Crystal  Space group  Method  Result
CdAlSbTe  R3m  r²SCAN+rVV10  D$_{calc}$ 5.11 g/cc; energy relative to competing phases 15 meV atom⁻¹; cohesive energy (E$_{coh}$) 2.96 eV/atom
Be$_2$SiP$_2$S  I$\bar{4}$m2  r²SCAN  D$_{calc}$ 2.43 g/cc; energy relative to competing phases 24 meV atom⁻¹; cohesive energy (E$_{coh}$) 4.35 eV/atom
Cu$_2$Ge  P$\bar{6}$2m  r²SCAN  D$_{calc}$ 7.98 g/cc; energy relative to competing phases 197 meV atom⁻¹; cohesive energy (E$_{coh}$) 3.69 eV/atom; total density of states (TDOS) at E$_F$ 0.33 per eV per atom
P2Se3  P21/c  r²SCAN+rVV10  D$_{calc}$ 3.93 g/cc; energy relative to competing phases -2 meV atom⁻¹; cohesive energy (E$_{coh}$) 3.11 eV/atom
CdAs$_2$Cl$_2$  R$\bar{3}$m  rev-vdW-DF2  D$_{calc}$ 4.33 g/cc; energy relative to competing phases 34 meV atom⁻¹
Sn$_2$SbTe$_2$  R3m  r²SCAN  D$_{calc}$ 6.20 g/cc; energy relative to competing phases 12 meV atom⁻¹; cohesive energy (E$_{coh}$) 2.92 eV/atom
YCu3Sc2S6  R3  r²SCAN  D$_{calc}$ 4.14 g/cc; energy relative to competing phases 6 meV atom⁻¹; cohesive energy (E$_{coh}$) 4.99 eV/atom
Nd$_2$Cr$_3$O$_{12}$  Pba2  r²SCAN+U  D$_{calc}$ 3.84 g/cc; energy relative to competing phases -81 meV atom⁻¹